Computed values

Formula; Space group; Functional; Result; measured
Ta5B3; Cmcm; DFT-r2SCAN; "ρ_calc 15.02 g/cm^3; E_compound − E_competing phases 30 meV atom⁻¹; E_coh 7.96 eV/atom; total density of states (TDOS) at EF 0.40 per eV per atom"; -
PrVO4; I4_1/amd; DFT-HSE06; "ρ_calc 4.79 g/cm^3; E_compound − E_competing phases -270 meV atom⁻¹"; density 4820 kg/m³
Si2CO2; P2_1; r2SCAN+rVV10; "ρ_calc 2.87 g/cm^3; E_compound − E_competing phases 65 meV atom⁻¹; E_coh 6.51 eV/atom"; -
LaCu2; I41/amd; DFT-r2SCAN; "ρ_calc 7.06 g/cm^3; E_coh 4.09 eV/atom; total density of states (TDOS) at EF 0.61 per eV per atom"; -
Li2GeIrO6; P2/c; DFT-r2SCAN; "ρ_calc 6.23 g/cm^3; E_compound − E_competing phases 73 meV atom⁻¹; E_coh 4.62 eV/atom"; -
breithauptite (NiSb); -; r2SCAN+rVV10; "ρ_calc 8.85 g/cm^3; E_coh 4.13 eV/atom; total density of states (TDOS) at EF 0.417 per eV per atom"; density 8.23 g/cm³ (breithauptite, specific gravity)
CuPdO2; P4_2/mmc; r2SCAN+U; "ρ_calc 7.17 g/cm^3; E_compound − E_competing phases 38 meV atom⁻¹; total density of states (TDOS) at EF 0.13 per eV per atom"; -
Ti2Se5; P1; r2SCAN+rVV10; "ρ_calc 4.92 g/cm^3; E_compound − E_competing phases 15 meV atom⁻¹; E_coh 4.44 eV/atom; total density of states (TDOS) at EF 0.10 per eV per atom"; -